clean monoclinic ZrO₂(1̄11), ordered monolayer of the thiol C8H18S (R-SH → RS* + H*, R = octyl, H* on a surface anion), 4.51 × 10¹⁴ molecules/cm², 2 per cell by rev-vdW-DF2 (remark: this kind of calculation missed its lab check; protons moved, so the layer isn't quite the equation's product) → height of the monolayer's topmost atom above that of the uncoated surface, excluding hydrogen atoms 9.3 angstrom
clean monoclinic HfO₂(1̄11), ordered monolayer of the phosphonic acid C4H11O3P (R-PO(OH)2 → RPO3H* + H*, R = butyl, H* on a surface anion), 2.29 × 10¹⁴ molecules/cm², 1 per cell by rev-vdW-DF2 (remark: this kind of calculation missed its lab check; protons moved, so the layer isn't quite the equation's product) → height of the monolayer's topmost atom above that of the uncoated surface, excluding hydrogen atoms 3.6 angstrom
(0001) face of α-quartz (SiO₂) carrying 9.7 geminal silanol groups per square nanometre, ordered monolayer of the aminosilane C10H17NSi (O-H* + R-SiMe2(NMe2) → O-SiMe2R* + HNMe2, R = phenyl), 3.25 × 10¹⁴ molecules/cm², 2 per cell by rev-vdW-DF2 (remark: this kind of calculation missed its lab check; includes a rearrangement of the surface) → height of the monolayer's topmost atom above that of the uncoated surface, excluding hydrogen atoms 5.9 angstrom
adsorbate-free Cu(111) surface, ordered monolayer of the alcohol C8H18O (R-OH → RO* + ½ H2, R = octyl), 3.64 × 10¹⁴ molecules/cm², 1 per cell by rev-vdW-DF2 (remark: this kind of calculation missed its lab check) → height of the monolayer's topmost atom above that of the uncoated surface, excluding hydrogen atoms 8.4 angstrom
adsorbate-free Ru(0001) surface, ordered monolayer of the thiol C11H22S (R-SH → RS* + ½ H2, R = undec-10-enyl), 5.29 × 10¹⁴ molecules/cm², 1 per cell by rev-vdW-DF2 (remark: this kind of calculation missed its lab check) → height of the monolayer's topmost atom above that of the uncoated surface, excluding hydrogen atoms 15.7 angstrom
adsorbate-free Mo(110) surface, ordered monolayer of the carboxylic acid C12H24O3 (R-COOH → RCOO* + ½ H2, R = 11-hydroxyundecyl), 3.58 × 10¹⁴ molecules/cm², 1 per cell by rev-vdW-DF2 (remark: this kind of calculation missed its lab check; a carboxylate has bent over, and binds through its carbon too) → height of the monolayer's topmost atom above that of the uncoated surface, excluding hydrogen atoms 11.3 angstrom
pristine (101) face of TiO₂ in the anatase structure, ordered monolayer of the sulfonic acid C6H6O3S (R-SO3H → RSO3* + H*, R = phenyl, H* on a surface anion), 5.17 × 10¹⁴ molecules/cm², 2 per cell by rev-vdW-DF2 (remark: this kind of calculation missed its lab check) → height of the monolayer's topmost atom above that of the uncoated surface, excluding hydrogen atoms 6.5 angstrom
bare Cu2O(111), ordered monolayer of the carboxylic acid C5H10O2 (R-COOH → RCOO* + H*, R = butyl, H* on a surface anion), 4.84 molecules per nm², 3 per cell by rev-vdW-DF2 (remark: this kind of calculation missed its lab check; a non-stoichiometric surface may be more stable; not every molecule is bonded to the surface; protons moved, so the layer isn't quite the equation's product; includes a rearrangement of the surface) → height of the monolayer's topmost atom above that of the uncoated surface, excluding hydrogen atoms 7.0 angstrom